Cs2AuPCl6 (P4/mmm, No. 123)
functional: PET-OMAD-S (machine-learned potential)
lowest optical phonon frequency at Γ (imaginary shown as negative): -145.6 1/cm

In4PAs2Sb (P3m1, No. 156)
functional: r²SCAN
lowest optical phonon frequency at Γ (imaginary shown as negative): 31.36 1/cm

KIF2 (R-3m, No. 166)
functional: SevenNet-0 (machine-learned potential)
lowest optical phonon frequency at Γ (imaginary shown as negative): 41.33 1/cm

La2ScFeO6 (P4/mmm, No. 123)
functional: PET-OMat-S (machine-learned potential)
lowest optical phonon frequency at Γ (imaginary shown as negative): -129.7 1/cm

rock-salt lithium chloride, -1% biaxial strain in the (001) plane
functional: PBE+D4
lowest optical phonon frequency at Γ (imaginary shown as negative): 174.2 1/cm

magnesium tin nitride (MgSnN2) (R3m, No. 160)
functional: AM05
lowest optical phonon frequency at Γ (imaginary shown as negative): 118.5 1/cm

Ta2NbC3 (P-3m1)
functional: MACE-MPA-0 (machine-learned potential)
lowest optical phonon frequency at Γ (imaginary shown as negative): 89.76 1/cm

ZrRuN2 (R-3m, No. 166), +2.4% shear strain between [0001] and [1-100]
functional: PBEsol
lowest optical phonon frequency at Γ (imaginary shown as negative): 124.1 1/cm

hexagonal perovskite cesium magnesium chloride
functional: PBE
lowest optical phonon frequency at Γ (imaginary shown as negative): 30.06 1/cm
average ε∞: 2.624

GaAl4Sb5 (Cm, No. 8)
functional: PET-OMat-S (machine-learned potential)
lowest optical phonon frequency at Γ (imaginary shown as negative): 55.37 1/cm

PtCo2NiSi4 (Pm)
functional: PET-OMat-S (machine-learned potential)
lowest optical phonon frequency at Γ (imaginary shown as negative): 114.2 1/cm

In3Sn (C2/m, No. 12)
functional: WC
lowest optical phonon frequency at Γ (imaginary shown as negative): 20.13 1/cm